Simulation summary

Q: What does transition-state theory on r²SCAN+rVV10 give for H2 adsorbed on a full inhibitor layer of iodoethane (bound by EtI → C2H5* + I*; 2.7 per nm²) on bare Cu(111) surface (1.48 nm² supercell) (remark: this method missed its lab check on layers' densities and losses)?
A: The log10 of the prefactor of molecular desorption in s⁻¹ at 250 °C is 11.8, the log10 of the molecular desorption rate constant in s⁻¹ at 150 °C is 12.3, the log10 of the molecular desorption rate constant in s⁻¹ at 250 °C is 12.3, the log10 of the molecular desorption rate constant in s⁻¹ at 350 °C is 12.2 and the log10 of the molecular desorption rate constant in s⁻¹ at 450 °C is 12.1.

Task: estimate the HISS result for a Si vacancy near the interface of SiO2 on the (0001) and (000-1) faces of 4H-SiC (interface 1 (SiO2 on the silicon face, (0001), of 4H-SiC), 3.2 Å into the 4H-SiC) (remark: one site in one model; shallow levels aren't counted; the defect moves or rebonds away from this site).
Answer: stable charge state q at E_F = E_V (4H-SiC) 2 e and thermodynamically stable charge state with the Fermi level at the 4H-SiC CBM -3 e

Q: What does HSE06 on r²SCAN geometries give for an O atom (bonded to 2 In and 2 Zn; 3.69 Å from the defect) at interstitial H (charge +1; as a hydroxyl; nearest metals Zn at 2.5 Å, Ga at 2.6 Å, In at 2.6 Å, Zn at 2.9 Å and In at 3.1 Å) in amorphous InGaZnO4 cooled from the melt at 270 K/ps (remark: such values missed their lab check; a learned potential made the glass)?
A: The electric quadrupole coupling constant C_Q of the O-17 nucleus is 3.45 MHz.

Task: estimate the optB88-vdW//rev-vdW-DF2 result for the reaction CH3N(CH3)CH2C* → CH3N(CH3)CHC* + H* on Al/Ni-terminated NiAl(110) (remark: not checked against measurements).
Answer: Δ_rE for separately adsorbed species 0.10 eV

Task: estimate the ωB97M-V//ωB97X-D3(BJ) result for dissociative electron capture by gaseous SiOFBr to give SiOF⁻ and atomic bromine (remark: not checked against measurements).
Answer: E_th (thermochemical, 0 K) 0.62 eV

Q: What does DFT (r2SCAN) give for an O vacancy in a stack of monoclinic ZrO2(010) between TiN(001) electrodes with 5.5 more O per nm² (9.4 Å from the electrode's outer plane at interface 2, in the monoclinic ZrO2, at a site bonded to 3 Zr, 9.2×10¹³ per cm²) (remark: one site in one model; another charge is nearly as low)?
A: The defect charge state in electronic equilibrium with the electrode is 2 e, the ΔN_Bader of the electrode due to the defect (positive for electrons gained) is 0.73 and the minimum Zr–Zr separation across the vacancy is 3.66 Å.

Task: estimate the a collision-limit estimate on ωB97M-V//PBE0-D3(BJ) result for the gas-phase reaction GeMe3(OtBu) → GeMe3 + OtBu (remark: not checked against measurements).
Answer: log10(k∞,max/s⁻¹) at 200 °C -23.3, log10(k∞,max/s⁻¹) at 300 °C -15.9 and log10(k∞,max/s⁻¹) at 400 °C -10.6

Q: What does DFT (r2SCAN) give for Ge on Ga's site next to interstitial F in wurtzite GaN (P63mc) (charge 0, atom: F with 1 Ge at 1.95 Å, 2 Ga at 1.99 Å and 6 N at 2.28 to 2.42 Å, part of the defect)?
A: The F Bader charge q (ground state) is -0.84 e.